Computed values

[transition-state theory on optB88-vdW//r2SCAN+rVV10] amorphous HfO2 with 6.7 OH per nm², carrying the product of Ru(chd)(CO)3 → Ru(chd)(CO)2* + CO, reaction Ru(chd)(CO)2* + H2 → Ru(chd)(CO)2(H2) (which leaves the surface), 1.19 nm² cell, gas at 10 Pa (remark: not checked against measurements; one patch of a glass that a learned potential made): lg(r_net / s⁻¹) per site, competing pathways excluded, T = 150 °C = -3.4, lg(r_net / s⁻¹) per site, competing pathways excluded, T = 250 °C = -1.2, lg(r_net / s⁻¹) per site, competing pathways excluded, T = 350 °C = 0.2, lg(r_net / s⁻¹) per site, competing pathways excluded, T = 450 °C = 0.9